Calculations on an ordered monolayer of the alcohol C10H5F17O (R-OH → RO* + H*, R = 1H,1H,2H,2H-perfluorodecyl, H* on a surface anion) on bare hexagonal La2O3(0001) (2.49 molecules per nm², 1 per cell) with r2SCAN+rVV10 on rev-vdW-DF2 geometries (remark: not checked against measurements; includes a rearrangement of the surface) yield a SAM formation energy per molecule vs the unfunctionalized surface and gas-phase precursor (negative if exothermic) of -1.97 eV.